Calculated properties

HfPd2Te6 [P-3m1], Pt substituting for Pd, 1 in 8 by rev-vdW-DF2 => average DOS within approximately ±0.4 eV of the Fermi level 0.493 states/eV per atom
Ga2AlN3 [C222_1, No. 20], (110) surface plane, 12.7 Å thick by r2SCAN meta-GGA => mean distance to the closest neighbouring atom 1.877 Å, film thickness (nucleus to nucleus) 12.13 Å, shortest nearest-neighbor distance 1.797 Å
SrMnZrN3, (110) slab, film thickness ~9 Å, plane indexed on the ordered lattice, Ca replacing the outermost Sr atoms by HSE06 hybrid DFT => magnetic moment 0.28 μB per atom
NbFe4B2, (100) slab, film thickness ~8 Å, plane indexed on the ordered lattice, Co replacing the outermost Fe atoms by r2SCAN meta-GGA => calculated energy band gap 0.00 eV